Simulation summary

| Compound | Symmetry | Case | Method | Remark | Result |
|---|---|---|---|---|---|
| La-substituted wurtzite Al0.67Sc0.33N (16.7% cation-site substitution) | - | (0001) film at +3% biaxial strain, one quasi-random Al24Sc16La8N48 cell, lowest unconstrained path found for polarization reversal in 48 formula units | HSE06 on r²SCAN+rVV10 geometries | - | calculated electronic band gap (at the transition state) 3.08 eV |
| antipolar orthorhombic (Pbca) ZrO2 with Al on 6.25% of the cation sites and compensating vacancies on 1.56% of the O sites | - | clamped to the polar phase's (111) plane at +1% biaxial strain, in its own lowest orientation, one quasi-random Zr30Al2O63 cell | GGA-PBEsol | not checked against measurements | total energy relative to the ferroelectric orthorhombic (Pca2_1) film 20.3 meV per formula unit |
| e + Ta(O)H2 → O + TaH2+ + 2e (dissociative ionization, gas phase) | - | - | CCSD(T)//ωB97X-D3(BJ) | not checked against measurements; some of this molecule's thresholds have a large triples correction | thermochemical threshold Eth(0 K) 15.96 eV |
| InGaZnO4 in the amorphous state | - | O atom (neighbours Ga at 1.84 Å (which has 3 O), Zn at 1.95 Å (5 O), Zn at 1.98 Å (5 O); 2.53 Å from the defect) at an O vacancy (charge 0; the missing O was bonded to 1 In, 1 Ga and 2 Zn; nearest metals Ga at 1.5 Å, Zn at 1.7 Å, In at 2.3 Å, Zn at 2.6 Å and Zn at 3.3 Å) | HSE06 on r²SCAN geometries | such values missed their lab check; a learned potential made the glass | ¹⁷O quadrupolar coupling constant C_Q -3.81 MHz; asymmetry parameter of the nuclear quadrupole interaction 0.86 |
| Ru(0001), with a quarter layer of O in hcp hollows (2×2) | - | Cl atom (in BCl2; bonded to B, and to Ru of the surface) of reacted BCl3 (split into BCl2 (on O and Ru) and Cl (on Ru)), coverage 0.99 per nm² | PBEsol ΔSCF on r²SCAN+rVV10 geometries | its lab check passed, but had no case like this; other products may be lower | chlorine 2p3/2 electron binding energy below the Fermi level after calibration against a single experimental peak 199.51 eV |
| Al3Sc | Pm-3m, #221 | vacancy-assisted chromium migration, on Al's site, paired with a vacancy of Al | optB86b-vdW on r²SCAN geometries | - | Cr magnetic moment in the lowest-energy configuration 2.95 μB |
| N on O's site in amorphous Ga-Zn oxide (Ga:Zn = 1:1) | - | at an O site originally bonded to Ga at 1.79 Å, Zn at 1.90 Å, Zn at 1.95 Å, Fermi level at the conduction band minimum, against ½N2 and ½O2 | HISS | a learned potential made the glass; not checked against measurements, and a related check on crystals missed; one site in one model; includes a lasting rearrangement of the glass | E_f (q = +1) 6.53 eV |
| amorphous SiO2 with 4.1 OH/nm² | - | reaction Ru(acac)2(CO)2 → Ru(acac)2(CO)* + CO (Ru(acac)2(CO)2 = bis(acetylacetonato)dicarbonylruthenium) at a full inhibitor layer of acetic acid (bound by AcOH + OH* → C2H3O2* + H2O; 3.4 per nm²), 1.45 nm² cell | rev-vdW-DF2//r²SCAN+rVV10 | not checked against measurements; an unconfirmed saddle; one patch of a glass that a learned potential made; the slab has a lower form | transition-state energy relative to the separated reactants 1.41 eV; transition-state energy difference between the inhibited and uninhibited surfaces (inhibited − uninhibited, each at its best site) 0.49 eV |
| gas-phase reaction between SiCl4 and CH3 yielding SiCl3 and CH3Cl by abstraction | - | - | transition-state theory with Eckart tunneling on r²SCAN-D4//ωB97X-D3(BJ) | - | decadic logarithm of the reaction rate constant in cm³ per molecule per second at 100 °C in the high-pressure limit -27.7; decadic logarithm of the reaction rate constant in cm³ per molecule per second at 200 °C in the high-pressure limit -24.4; decadic logarithm of the reaction rate constant in cm³ per molecule per second at 300 °C in the high-pressure limit -22.3; decadic logarithm of the reaction rate constant in cm³ per molecule per second at 400 °C in the high-pressure limit -20.7 |
| methylated silica glass (SiCOH) with three Si atoms for every two methyl groups (simulation cell Si27C18O45H54) | - | reaction Si-O + HCl → Si-Cl + H-O of one molecule with one Si-O bond, lowest found in a search over such bonds | rev-vdW-DF2 on r²SCAN+rVV10 geometries | the same calculation in r2SCAN+rVV10 missed its lab check on reaction energies; the glass is a bond-switching model | energy change on reaction, starting from the free gas and the gas-free glass (negative when favoured) -0.23 eV |
| Al(CH3)ClF on the Al/Ir-terminated (110) surface of IrAl | - | - | detailed balance with unit sticking on RPBE//rev-vdW-DF2 | the same calculation in rev-vdW-DF2 missed its lab check on binding energies | log10(k_des/s⁻¹) at 200 °C 6.4; log10(k_des/s⁻¹) at 300 °C 8.4; log10(k_des/s⁻¹) at 400 °C 9.7 |
| sublimation of 1/3 Os3(CO)12(s) to OsC4O4(g) | - | molecular crystal, space group P21/c, 4 formula units per primitive cell | rev-vdW-DF2 | this method missed its lab check on differences between like compounds; this functional's sublimation energies depend on the pseudopotentials | vibrationless sublimation energy Δ_subE at 0 K 186.7 kJ/mol; enthalpy change on sublimation at 298 K 180.5 kJ/mol |
| amorphous In-Ga-Zn-O (In:Ga:Zn = 2:1:3) | - | O atom (neighbours Zn at 1.90 Å (which has 4 O), Zn at 1.92 Å (5 O), In at 2.17 Å (6 O), Zn at 2.50 Å (5 O)), defect-free, quenched sample 1 | LAK ΔSCF on r²SCAN geometries | not checked against measurements; a learned potential made the glass | O 1s chemical shift in binding energy, referenced to the average of all O sites in the defect-free film -1.17 eV |
| gas-phase reaction [Ba(OiPr)2]2 → 2 Ba(OiPr)2 | - | - | ωB97M(2)//PBE0-D3(BJ) | not checked against measurements | dissociation enthalpy (T = 298 K) 220.4 kJ/mol |
| diamond cubic Si | Fd-3m | Mg on Si's site, net spin 1 μB at charge -1 and 0 μB at charge -2 | HSE06 | - | ΔQ in the one-dimensional configuration coordinate diagram (-1/-2) 1.34 amu^½ Å; largest atomic displacement between the -1 and -2 charge states 0.14 Å |
| amorphous Si3N4 surface with 4.3 NH2 nm⁻² and 4.3 NH nm⁻² | - | inhibitor layer of imidazole (bound by imidazole → C3H3N2* + H*, opening a bond of the surface), 1.16 nm² cell, 0.9 molecules per nm² | r²SCAN+rVV10 | one patch of a glass that a learned potential made; sensitive to the site; the slab has a lower form; this layer may not form | mean surface-adsorbate N-Si bond length 1.79 Å; mean qB of the largest adsorbed fragment of each molecule -0.85 e; change in the surface-normal dipole moment per cell compared with the uninhibited surface, positive if its positive end is on the vacuum side -0.53 e Å |